Calculated properties

Formula & Space group & System & Theory & Remark & Result \\
\hline
Al₂BiSb & I4̄2d & C-on-Sb substitution, defect formation energy minimized over growth conditions & r2SCAN+rVV10 with HSE06 band edges & - & formation energy (charge 0, Fermi level at VBM) 2.16 eV; formation energy (charge -1, Fermi level at VBM) 2.19 eV \\
YCuSe₂ & P2/m & missing Cu atom, defect formation energy minimized over growth conditions & r2SCAN with HSE06 band edges & - & formation energy (charge 0, Fermi level at VBM) 0.83 eV; formation energy (charge -1, Fermi level at VBM) 0.86 eV \\
Ga2TeS2 & I41md & Si on Ga's site, in the growth that favours it most & r2SCAN+rVV10 with HSE06 band edges & further charges may be stable & formation energy (charge +1, Fermi level at VBM) -0.64 eV; formation energy (charge -1, Fermi level at VBM) 3.84 eV \\
Cd₂ZnSe₂S & Cmc2₁ & missing Zn atom, defect formation energy minimized over growth conditions & r2SCAN+rVV10 with HSE06 band edges & further charges may be stable & formation energy (charge +4, Fermi level at VBM) 2.41 eV; formation energy (charge +3, Fermi level at VBM) 1.77 eV; formation energy (charge +2, Fermi level at VBM) 1.48 eV; formation energy (charge 0, Fermi level at VBM) 2.18 eV; formation energy (charge -1, Fermi level at VBM) 2.61 eV; formation energy (charge -2, Fermi level at VBM) 3.59 eV \\